| Formula | Symmetry | System | Theory | Remark | Result |
|---|---|---|---|---|---|
| Ru2Te | P63/mmc | - | HSE06 hybrid DFT | - | formation energy 0.34 eV per atom |
| Cu4 Pt3 Sn1 | C2/m, monoclinic | - | r2SCAN meta-GGA | - | electronic density of states near the Fermi level (within about 0.2 eV) 0.310 states/eV per atom |
| SrTiH4 | R-3m | at 8 GPa | r2SCAN+SOC | - | electronic density of states near the Fermi level (within about 0.2 eV) 0.294 states/eV per atom |
| Au1 In1 Se2 | R$\bar{3}$m, rhombohedral | - | PBEsol+D3(BJ) | - | electronic density of states near the Fermi level (within about 0.2 eV) 0.505 states/eV per atom; Fermi-surface average of v$_{F}$ 6.426 10⁵ m/s |
| La2Ti2SiO9 | C2/m | - | GW (G0W0 from r2SCAN) | - | computed E$_{gap}$ 4.74 eV |
| chalcopyrite magnesium silicon arsenide | I$\bar{4}$2d, tetragonal | +2.25% shear strain between [100] and [001] | SCAN | - | 50th-percentile optical transition energy 4.525 eV; total energy per atom referenced to zero strain 1.765 meV/atom; shear stress 1.080 GPa |
| Cd1 Mg1 Pd1 Zr1 | F$\bar{4}$3m, cubic | - | DFT (PBEsol) | - | formation energy -0.41 eV per atom |
| Ba2 O5 Sc2 | C2/m, monoclinic | - | rigid-ion Morse (force field) | - | K$_{0}$ 81 GPa |
| HfSe3 | P21/m | - | rev-vdW-DF2 | - | spectral reflectance at 589 nm 34.02 %; real part of the complex refractive index at 589 nm 3.230; imaginary refractive index (589 nm) 1.300; real part of the complex refractive index at 193 nm 1.796; imaginary refractive index (193 nm) 2.262 |
| Cu2 Pd1 Si1 | P4/mmm, tetragonal | - | WC | doubtful: it includes the strain energy of another functional's geometry | formation energy -0.23 eV per atom |
| Ti4Mn3Fe | P4/mmm | - | r2SCAN meta-GGA | - | a-axis lattice constant 2.954 Å; c-axis length 11.86 Å; calculated density 6.615 g cm⁻³; mean distance to the closest neighbouring atom 2.559 Å; shortest Mn–X distance (X in the first shell) 2.556 Å; longest Mn bond length in the first coordination shell 2.567 Å |
| Fe3 Pd4 Ru1 Sc8 | I4/mmm, tetragonal | - | r2SCAN meta-GGA | - | cell volume per atom 16.5 Å3/atom |